Computed values

scandium trialuminide (space group Pm-3m), N at an interstitial site, P_N2 = 1 bar, solid solution only, compounds not considered by RPBE on rescaled r2SCAN geometries (remark: not checked against measurements) -> log₁₀ ceq (dissolved N atoms per host atom, T = 100 °C) -2.9, log₁₀ ceq (dissolved N atoms per host atom, T = 400 °C) -3.6, log₁₀ ceq (dissolved N atoms per host atom, T = 800 °C) -3.9